O8 Rb1 Se2 Y1 (P-3m1)
functional: r²SCAN
distance to the next valence band: 0.00 eV

Co1 Cu1 Pt6 (P4/mmm)
functional: r²SCAN
plasma frequency: 5.17 eV
rms Fermi velocity: 4.29 ×10⁵ m/s
resistivity times mean free path: 8.62 ×10⁻¹⁶ Ω m²
lowest plasma frequency: 5.11 eV
highest plasma frequency: 5.19 eV
resistivity times mean free path along best axis: 8.49 ×10⁻¹⁶ Ω m²

C1 Ru2 Si1 Y1 (Cmcm)
functional: r²SCAN
states at the Fermi level: 0.45 per eV per atom

Rh1 Zn1 Zr6 (R-3)
functional: r²SCAN
absorption of a small sphere in water (400 to 700 nm): 15 μm²/μm³
absorption of a small sphere in water (700 to 1350 nm): 3.6 μm²/μm³

C13H8N4S4 (C2/c)
functional: r²SCAN+rVV10
electron effective mass: 2.40 m_e

Cr1 Mg2 O6 W1 (P21/c)
functional: r²SCAN+U
elastic constant (C46): 2.6 GPa

La1 Si1 V1 (P4/nmm)
functional: r²SCAN
mean Bader basin volume (La): 26.8 Å³
mean Bader basin volume (V): 13.0 Å³
mean Bader basin volume (Si): 25.7 Å³

Ta5 Ti1 W2 (I4/mmm)
functional: r²SCAN
permittivity at 633 nm (ε1): -1.1
permittivity at 633 nm (ε2): 14

Ag1 In1 Ir1 Mg1 (F-43m)
functional: r²SCAN
bulk modulus: 128 GPa

C2 N1 Ti8 (C2/m)
functional: r²SCAN
field gradient Vzz (C): 1.43 ×10²¹ V/m²
field gradient's asymmetry (C): 0.03
field gradient Vzz (N): -0.83 ×10²¹ V/m²
field gradient's asymmetry (N): 0.80
quadrupole coupling size (N): 0.410 MHz
highest NQR line (N): 0.390 MHz

Al3 Mn1 (Pmmn)
functional: r²SCAN
volume: 14 Å³/atom

Ca3 Fe4 Mo6 O24 (P-1)
functional: r²SCAN+U
magnetisation: 0.30 T

Co1 Pt1 Ru1 V1 (Pmmm)
functional: r²SCAN
magnetisation: 0.33 T
spin polarisation at Fermi level: -50 %

Au5 Ge2 Sb2 (C2/m), 121Sb Mössbauer spectrum
functional: r²SCAN
isomer shift against InSb (Sb): -1.81 mm/s
quadrupole coupling (Sb): -3.82 mm/s
field gradient Vzz (Sb): 8.71 ×10²¹ V/m²
field gradient's asymmetry (Sb): 0.48

Te1 Y2 (Pnma)
functional: r²SCAN+rVV10
magnetic moment: 0.1 μB/atom

TlScMo2O8 (P-3m1)
functional: r²SCAN shifted to the HSE06 gap
onset of direct absorption at 1 per μm: 4.88 eV
calculated onset above band gap: 0.07 eV
onset of direct absorption at 10 per μm: 5.20 eV
direct absorption at 589 nm: 0.00 per μm
efficiency of an ideal solar cell 0.5 μm thick by direct absorption: 0.0 %

Al1 Ba1 Cu1 (P213)
functional: r²SCAN
nearest neighbours (Cu–Al): 2.45 Å
nearest neighbours (Ba–Cu): 3.09 Å

Ba1 N4 W1 Zr1 (P21/m)
functional: r²SCAN
distance to the next valence band: 0.35 eV

Mn2 Ni1 (Pnma)
functional: r²SCAN
magnetic moment: 0.0 μB/atom

C8H8OS2 (P-1)
functional: r²SCAN+rVV10 shifted to the HSE06 gap
calculated onset above band gap: 0.12 eV
onset of direct absorption at 10 per μm: 2.86 eV
direct absorption at 589 nm: 0.00 per μm
efficiency of an ideal solar cell 0.5 μm thick by direct absorption: 4.7 %

SrGaGe (P-6m2)
functional: r²SCAN
calculated band gap: 0.0 eV

GeMoO4 (I41md)
functional: r²SCAN+U
bulk modulus: 247 GPa

Na3 Ni1 O6 Tl2 (C2/m)
functional: r²SCAN+U
electron effective mass: 6.20 m_e

Ir2 Re1 (Cmcm)
functional: r²SCAN
mean Bader charge (Re): 0.68 e
mean Bader charge (Ir): -0.34 e